DFT results

Mn<sub>3</sub>Cr<sub>2</sub>Fe<sub>3</sub>Co<sub>3</sub>Si<sub>5</sub> (R3m)
functional: DFT-r2SCAN
remark: doubtful
calculated density: 7.066 g/cm^3
avg. NN distance r<sub>NN</sub>: 2.396 Å
unit-cell parameter a: 7.920 Å
lattice constant c: 9.780 Å
mean Cr–neighbor distance (14 nearest neighbors): 2.593 Å
mean Co–neighbor distance (14 nearest neighbors): 2.593 Å

Cs<sub>2</sub>GeBrCl<sub>4</sub>I (I4mm)
functional: DFT-r2SCAN
calculated density: 3.767 g/cm^3
avg. NN distance r<sub>NN</sub>: 2.704 Å
unit-cell parameter a: 7.768 Å
lattice constant c: 10.04 Å
mean nearest-neighbour distance of Cl: 2.331 Å
mean nearest-neighbour distance of Br: 2.480 Å

Rh<sub>4</sub>CuAg<sub>4</sub> (Imm2)
functional: DFT-r2SCAN
calculated density: 11.12 g/cm^3
avg. NN distance r<sub>NN</sub>: 2.690 Å
unit-cell parameter a: 3.942 Å
b-axis lattice constant: 8.251 Å
lattice constant c: 8.328 Å
mean Cu–neighbor distance (12 nearest neighbors): 2.741 Å

Zr<sub>2</sub>CoNi<sub>3</sub>Ge<sub>3</sub> (Amm2)
functional: DFT-r2SCAN
calculated density: 8.280 g/cm^3
avg. NN distance r<sub>NN</sub>: 2.469 Å
unit-cell parameter a: 3.928 Å
b-axis lattice constant: 9.991 Å
lattice constant c: 6.493 Å
mean Ni–neighbor distance (10 nearest neighbors): 2.627 Å

RuCo<sub>5</sub>Cu<sub>2</sub> (Immm)
functional: DFT-r2SCAN
calculated density: 9.337 g/cm^3
avg. NN distance r<sub>NN</sub>: 2.523 Å
unit-cell parameter a: 5.047 Å
b-axis lattice constant: 5.110 Å
lattice constant c: 7.211 Å
mean Co–neighbor distance (12 nearest neighbors): 2.543 Å

Mn4Ru8SbAs3 (Pm-3m)
functional: DFT-PBEsol
calculated density: 10.51 g/cm^3
avg. NN distance r<sub>NN</sub>: 2.574 Å
unit-cell parameter a: 6.012 Å
mean Sb–neighbor distance (8 nearest neighbors): 2.663 Å
mean As–neighbor distance (8 nearest neighbors): 2.584 Å

Mg3PdAl3SnGe (P-6)
functional: DFT-r2SCAN
calculated density: 4.455 g/cm^3
avg. NN distance r<sub>NN</sub>: 2.666 Å
unit-cell parameter a: 6.929 Å
lattice constant c: 4.049 Å
mean Ge–neighbor distance (9 nearest neighbors): 2.796 Å
mean Sn–neighbor distance (9 nearest neighbors): 2.936 Å

Ge<sub>2</sub>TeSe<sub>4</sub>S<sub>2</sub> (Cm)
functional: r2SCAN+rVV10
calculated density: 5.080 g/cm^3
avg. NN distance r<sub>NN</sub>: 2.518 Å
unit-cell parameter a: 15.98 Å
b-axis lattice constant: 3.653 Å
lattice constant c: 7.544 Å
interaxial angle β in the conventional cell: 104.3 deg

YAuAl (Pnma)
functional: DFT-r2SCAN
calculated density: 8.362 g/cm^3
avg. NN distance r<sub>NN</sub>: 2.752 Å
unit-cell parameter a: 7.183 Å
b-axis lattice constant: 4.466 Å
lattice constant c: 7.747 Å
mean Y–neighbor distance (16 nearest neighbors): 3.332 Å

AuBO<sub>2</sub> (C2/c)
functional: HSE06+D3
calculated density: 7.429 g/cm^3
avg. NN distance r<sub>NN</sub>: 1.623 Å
unit-cell parameter a: 5.952 Å
b-axis lattice constant: 9.371 Å
lattice constant c: 4.086 Å
interaxial angle β in the conventional cell: 109.9 deg

Ti<sub>8</sub>Ir<sub>2</sub>AgAu (I4/mmm)
functional: DFT-r2SCAN
calculated density: 9.137 g/cm^3
avg. NN distance r<sub>NN</sub>: 2.749 Å
unit-cell parameter a: 4.280 Å
lattice constant c: 21.27 Å
mean Au–neighbor distance (12 nearest neighbors): 2.919 Å
mean Ag–neighbor distance (12 nearest neighbors): 2.919 Å

MgBeSnPbAs<sub>4</sub> (I-4)
functional: DFT-r2SCAN
calculated density: 5.369 g/cm^3
avg. NN distance r<sub>NN</sub>: 2.427 Å
unit-cell parameter a: 5.828 Å
lattice constant c: 12.00 Å
mean Sn–neighbor distance (4 nearest neighbors): 2.645 Å
mean Pb–neighbor distance (4 nearest neighbors): 2.708 Å

Cs<sub>2</sub>Mg<sub>2</sub>Zn<sub>6</sub>As<sub>3</sub>P<sub>3</sub> (C2)
functional: DFT-r2SCAN
calculated density: 4.586 g/cm^3
avg. NN distance r<sub>NN</sub>: 2.616 Å
unit-cell parameter a: 8.275 Å
b-axis lattice constant: 21.19 Å
lattice constant c: 5.914 Å
interaxial angle β in the conventional cell: 134.3 deg

NbV3O10 (Pm)
functional: HSE06+D3
calculated density: 3.784 g/cm^3
avg. NN distance r<sub>NN</sub>: 1.712 Å
unit-cell parameter a: 4.160 Å
b-axis lattice constant: 3.611 Å
lattice constant c: 11.85 Å
interaxial angle β in the conventional cell: 90.44 deg

CoCu<sub>3</sub>Au<sub>4</sub>In<sub>4</sub> (P2/m)
functional: DFT-r2SCAN
calculated density: 10.98 g/cm^3
avg. NN distance r<sub>NN</sub>: 2.616 Å
unit-cell parameter a: 5.573 Å
b-axis lattice constant: 6.728 Å
lattice constant c: 6.041 Å
interaxial angle β in the conventional cell: 91.47 deg

CoRu<sub>3</sub>Ni<sub>4</sub>Si<sub>4</sub> (Pm)
functional: DFT-r2SCAN
calculated density: 8.476 g/cm^3
avg. NN distance r<sub>NN</sub>: 2.304 Å
unit-cell parameter a: 5.434 Å
b-axis lattice constant: 3.685 Å
lattice constant c: 6.939 Å
interaxial angle β in the conventional cell: 90.27 deg